[DFT-LDA] AuNaSe2 (space group C2/m) (remark: doubtful: it includes the strain energy of another functional's geometry): formation enthalpy = -0.46 eV atom⁻¹
[DFT-LDA] Al5Co4Pt (space group P4/m) (remark: doubtful: it includes the strain energy of another functional's geometry): formation enthalpy = -0.73 eV atom⁻¹
[DFT-LDA] Ti2ScPbBa2O9 (space group P-3m1): formation enthalpy = -3.12 eV atom⁻¹
[DFT-LDA] Al3NiAg2Mo2 (space group P4mm) (remark: doubtful: it includes the strain energy of another functional's geometry): formation enthalpy = 0.08 eV atom⁻¹
[DFT (PBEsol)] LuCuHgAs2 (space group P3m1): formation enthalpy = -0.47 eV atom⁻¹
[HSE06 hybrid DFT] IrRh6Cd (space group P4/mmm): formation enthalpy = -0.02 eV atom⁻¹
[HSE06 hybrid DFT] MnZr2 (space group I4/mmm) (remark: doubtful: it includes the strain energy of another functional's geometry): formation enthalpy = 0.46 eV atom⁻¹
[r2SCAN meta-GGA] La6GePb2 (space group Amm2): formation enthalpy = -0.68 eV atom⁻¹
[r2SCAN meta-GGA] Ca6SiGe5 (space group C2): formation enthalpy = -0.73 eV atom⁻¹
[r2SCAN meta-GGA] RuBi6O12 (space group R-3): formation enthalpy = -1.25 eV atom⁻¹
[HSE06 hybrid DFT] Cd4BeMgS6 (space group Cm): formation enthalpy = -0.93 eV atom⁻¹
[DFT-LDA] Cd2HfZrN4 (space group Imma), Imma order with 62% unlike pairs (remark: doubtful: it includes the strain energy of another functional's geometry): formation enthalpy = -1.16 eV atom⁻¹
[DFT-LDA] PtNiCu3Al5 (space group P4mm) (remark: doubtful: it includes the strain energy of another functional's geometry): formation enthalpy = -0.46 eV atom⁻¹
[DFT (PBEsol)] CsBrF2 (space group P6_3/mmc): formation enthalpy = -1.87 eV atom⁻¹
[MACE-MPA-0 (machine-learned potential)] HgNa4P2 (space group R-3m): formation enthalpy = -0.36 eV atom⁻¹
[PET-OMat-S (machine-learned potential)] CoAlRu (space group Pmm2) (remark: not the ground state): formation enthalpy = -0.32 eV atom⁻¹